First-principles data

[harmonic transition-state theory on rev-vdW-DF2] dissociation of adsorbed CN into C and N adatoms on Mo(110) with 10.7 preadsorbed O atoms per nm², slab cell with a surface area of 1.12 nm² (remark: this method missed its lab check on clean surfaces' barriers; the layer has a lower arrangement that the search missed; the barrier may be far too high, as the path may not begin at the reactant's lowest pose; the surface itself rearranges; the layer rearranges into a higher form than its reference, and a lower one may exist): log10 kf(200 °C) in s⁻¹ = -1.4, log10 kf(300 °C) in s⁻¹ = 1.1, log10 kf(400 °C) in s⁻¹ = 2.8
[harmonic transition-state theory on r2SCAN+rVV10//rev-vdW-DF2] reaction SiF2I2(a) → SiFI2(a) + F(a) on δ-Ni2Si(100), Ni termination, b < a < c axis convention (remark: the same calculation in rev-vdW-DF2 missed its lab check on barriers; the path may rise further; only an estimate, as no saddle converged; further bonds break past the saddle): log10 kf(200 °C) in s⁻¹ = 10.1, log10 kf(300 °C) in s⁻¹ = 10.5, log10 kf(400 °C) in s⁻¹ = 10.7, base-10 logarithm of the per-site reverse rate constant in s⁻¹ at 300 °C and unit coverages = 3.8, log10 of the reactive uptake coefficient per gas-surface collision at T = 300 °C = 0.0